formula; symmetry; functional; elastic stiffness coefficient c44 [GPa]; polycrystalline Poisson's ratio ν (Hill average); longitudinal wave speed cL in a polycrystal [km/s]; isotropic aggregate VS [km/s]; elastic Debye temperature θD [K]
PbHgTe2; P4/mmm; PBEsol; 8.83; 0.339; 2.783; 1.373; 147.1